Calculated properties

substitutional F at the O site in a-InGaZnO with In:Ga:Zn = 1:3:2 / r²SCAN (remark: a learned potential made the glass; not checked against measurements; a lower hop is often missed; one hop doesn't show how mobile it is; the sites that gave a value needn't be typical) / σ_site of the lowest single-jump barrier for F migration, charge +1 0.47 eV
NH3* → NH2* + H* on Mo(321) precovered with 7.2 Br/nm², lateral cell area: 1.11 nm² / harmonic transition-state theory on rev-vdW-DF2 (remark: this method missed its lab check on clean surfaces' barriers; any barrier to entering the layer is left out) / log10 of the unblocked reaction probability per gas-surface encounter at 300 °C (no blocking by the layer) -1.1
4H-SiC, pair made of Si-site vanadium and a C interstitial, 4H polytype, charge +1, spin 1, on the quasi-cubic site of Si, about C3v symmetry, nucleus: V with 5 C at 1.75 to 2.24 Å and 3 Si at 2.58 Å, part of the defect and with the most spin / DD-PBE0 on HSE06 geometries (remark: transition-metal guests' couplings missed their lab check; the ground state is unsure; the orbital term is left out, and may be large) / vanadium-51 axial hyperfine parameter b (with A∥ = a + 2b) 4.59 MHz
sinoite (Si2N2O), (Al_Si–V_N) defect complex, lowest-energy structure taken separately for each charge / HSE06 (remark: the pair may not be bound; its two charges lie on unlike sites or axes; not checked against measurements) / (-/2-) defect level above the top of the valence band 4.70 eV / pressure coefficient of ε(-1/-2) − E_V 31 meV/GPa / pressure coefficient of the energy separation from the (-1/-2) level up to the CBM 27 meV/GPa
reaction (Cp)* → CHCHCHCHCH* on Si-terminated Mo5Si3(110) / optB88-vdW//rev-vdW-DF2 (remark: not checked against measurements) / surface reaction energy ΔE, each adsorbate in its own cell -0.31 eV
bare AlN (10-10) surface, reaction N2H4(g) → N2H3* + H* (dissociative adsorption; N2H3 goes to the Al atom and H to the N atom) at two top atoms that face each other across a trough (bare Al and bare N), lateral cell size 1.23 nm² / HSE06-D3(BJ)//r2SCAN+rVV10 (remark: its k-points omit Γ, so the gap may be too wide) / computed HOMO–LUMO gap of the thin slab before reaction (including surface states) 4.16 eV / E_HOMO − E_vac of the slab before the reaction step -6.33 eV / lowest unoccupied orbital energy of the unreacted slab on the vacuum scale -2.16 eV / computed gap between the highest occupied and lowest unoccupied levels of the thin slab at the transition state (surface states included) 3.70 eV / computed band gap E_g of the thin slab with its surface states in the product-adsorbed configuration 3.43 eV
adsorbed CH3CH2I → adsorbed C2H5 + adsorbed I on Ru(0001) bearing 3.1 Me-amd ligands per nm², 1.59 nm² cell, Me-amd: N,N'-dimethylacetamidinate / harmonic transition-state theory on r2SCAN+rVV10//rev-vdW-DF2 (remark: the same calculation in rev-vdW-DF2 missed its lab check on clean surfaces' barriers; any barrier to entering the layer is left out) / log10 of the unblocked reaction probability per gas-surface encounter at 300 °C (no blocking by the layer) 0.0
amorphous Ga-Zn oxide (Ga:Zn = 1:1), O atom (bonded to 1 Ga and 3 Zn at 1.90 to 2.08 Å), defect-free, quenched sample 4 / r²SCAN (remark: such values missed their lab check; a learned potential made the glass) / ¹⁷O quadrupole coupling constant (C_Q) 1.70 MHz / quadrupolar asymmetry parameter η_Q 0.54
indium gallium oxide (amorphous, 1 In per 5 Ga), Ga atom (bonded to 5 O; 3.05 Å from the defect) at an O vacancy (charge +2; the missing O was bonded to 4 Ga; nearest metals Ga at 2.2 Å, Ga at 2.3 Å, Ga at 3.1 Å, Ga at 3.1 Å and Ga at 3.1 Å) / HSE06 on r2SCAN geometries (remark: such values missed their lab check; a learned potential made the glass; includes a lasting rearrangement of the glass; the sign means little, as η is near 1) / ⁷¹Ga QCC (C_Q) 22.3 MHz
lanthanum- and titanium-doped Pca2_1 Hf0.5Zr0.5O2 with the two dopants on 12.5% and 6.25% of the cation sites respectively and 3.12% of the O sites vacant for charge compensation, stress-free, one Hf13Zr13La4Ti2O62 SQS, monodomain, 1 = long axis, 3 = polarization direction with fluorite as the nonpolar reference / PBEsol (remark: not checked against measurements) / piezoelectric modulus d31 3.1 pm/V / piezoelectric modulus d32 -2.3 pm/V / piezoelectric modulus d15 4.8 pm/V / piezoelectric modulus d24 13.7 pm/V
hydroxylated (101) face of α-cristobalite SiO2 with 4.9 OH nm⁻² present as single silanols, band of the umbrella of CH3 bonded to Si (3 modes per cell) at the reacting site before the step O-SiMe3* + [AlMe2(OiPr)]2 → O-Al2Me3(OiPr)2* + SiMe4 (earlier: SiMe3(NMe2) binds at O-H and loses NMe2 as HNMe2), A_cell = 1.6 nm² / PBEsol (remark: such values missed their lab check in r2SCAN+rVV10) / harmonic vibrational frequency (intensity-weighted average) 1216 cm^-1
amorphous HfO2 with 6.7 F per nm², surface Hf atom (bonded to 6 O, and to Cl of the adsorbate; 3.9 Å below the adsorbate-free surface's top heavy atom) beside intact adsorbed TiCl4, coverage 0.84 per nm² / r2SCAN ΔSCF on r2SCAN+rVV10 geometries (remark: its lab check passed, but had no case like this; one small patch, and a learned potential made the glass; the surface is metastable, as it has a lower form; its calibration, in a metal, may not carry over; a bond of the surface opens; less sure for a transition metal in a compound) / Hf 4f7/2 BE (vs. E_vac of the adsorbate-free surface, one-point calibration to experiment) 22.43 eV
atomically adsorbed chlorine on O-covered Mo3Si(110) (Si-terminated, initial O coverage 11.8 per nm²), lateral cell area: 1.35 nm² / rev-vdW-DF2 (remark: the surface itself rearranges; the layer has a lower arrangement that the search missed) / adsorbate net charge from Bader charge analysis -0.73 e / change in surface work function after adsorption -0.02 eV / wavenumber of the stiffest harmonic adsorbate mode 380 cm^-1
association complex formed by SnH(CH3)3 and AlH3 in the gas phase before they exchange ligands to yield SnH2(CH3)2 and AlH2(CH3), multiplicity: singlet / ωB97M-V//ωB97X-D3(BJ) (remark: not checked against measurements) / H − H(separated reactants) at 298 K -44.4 kJ/mol
indium zinc oxide (amorphous, 1 In per 5 Zn), O atom (bonded to 4 Zn at 1.93 to 2.09 Å), pristine structure from quench run 5 / HSE06 on r2SCAN geometries (remark: such values missed their lab check; a learned potential made the glass) / ¹⁷O quadrupole coupling constant (C_Q) -2.60 MHz
gas-phase dissociation Sc(OH)(OEt)2 → Sc(OEt)2 + OH / CCSD(T)//ωB97X-D3(BJ) (remark: not checked against measurements) / BDE at 0 K 5.49 eV
AlCl4* on Al/Cu-terminated θ-CuAl2(101) / optB88-vdW//rev-vdW-DF2 (remark: the same calculation in rev-vdW-DF2 missed its lab check; some starts fell apart, so it may be short-lived) / formation energy, ΔE_form, using solid Al, HCl gas and H2 gas as references -6.01 eV
ferroelectric LiTaO3 (#161), Na_Ta defect / HSE06 (remark: the host's gap is unsure) / (0/4-) defect level above the top of the valence band 1.94 eV / (0/4-) defect level below the bottom of the conduction band 3.49 eV
zircon-type HfSiO4, (Al_Si–Al_Si) defect complex, charge -1, spin 1/2, about Cs symmetry, nucleus: O with 1 Al at 1.81 Å and 2 Hf at 2.19 to 2.33 Å, with the most spin / HSE06 (remark: this charge is never the stable one) / p contribution to the site's PAW-sphere spin magnetisation 0.648 electrons
a shorted capacitor of polar (Pca21) Hf0.5Zr0.5O2 (001) between W(111) electrodes, 8 cation planes thick, ordered alloy, bcc W strained to fit the film, abrupt single-domain model, polarization counted from cubic fluorite / PBEsol on r2SCAN+rVV10 geometries (remark: the same calculation in r2SCAN+rVV10 missed its lab check; the electrode is strained by up to 6.7%; includes any change in the interface's bonding) / change in the interfacial barrier E_C − E_F on ferroelectric switching (P away from minus toward the electrode) -0.88 eV
restructured form of adsorbate-free C54-TiSi2(001) after adsorbing 15.3 O per nm², removal of one surface atom as Ti(g), A = 1.57 nm² per surface cell / rev-vdW-DF2//r2SCAN+rVV10 (remark: not checked against measurements; a rebuilt layer, which a real surface needn't reach; an upper bound) / lowest-energy removal cost among the sites examined, any ligands taken off the surface 7.24 eV
amorphous GeS2, reaction S-S + HBr → S-Br + H-S of one molecule with one S-S bond, at one 2.05 Å bond picked for a low transition state, with the attacked S bonded to 1 S and 1 Ge, and the leaving S to 1 S and 1 Ge at an angle of 101° to the bond, at the transition state / r2SCAN+rVV10 (remark: a learned potential made the glass; other bonds change too; the highest of 2 saddles) / Bader charge on S at the site of attack -0.11 e / q_Bader(leaving S) -0.66 e / Bader charge on the Br atom of the molecule -0.11 e / QTAIM charge of the transferred H atom 0.20 e
Ta_Si at the (114)[1-10] symmetric tilt grain boundary in C11b WSi2, solute coverage of one atom per 0.82 nm² / PBEsol (remark: not checked against measurements; the fracture surfaces are metastable) / change in ideal work of separation per segregant atom, Rice-Wang thermodynamic model, segregant at its most favourable site on either fracture surface (negative if embrittling) -0.24 eV
Al-terminated NiAl(100) surface with one Al atom at 2.9 Å depth replaced by Sn / RPBE on rescaled rev-vdW-DF2 geometries (remark: the same calculation in rev-vdW-DF2 missed its lab check on pure metals) / ΔE_seg (this site minus the equivalent site at 5.7 Å depth) -0.11 eV